Calculated properties

Ag₂GaHg₄InSe₈ [Pm] was studied in B1WC (remark: doubtful: it includes the strain energy of another functional's geometry), where its energy of mixing from AgHg2InSe4 and AgHg2GaSe4 in the Ama2 structure equals 2.525 meV/atom.